DFT results

B20 NiSi (P213) by DFT (LDA) => mean density of states in a window of roughly ±0.2 eV centred on EF 0.321 states/eV per atom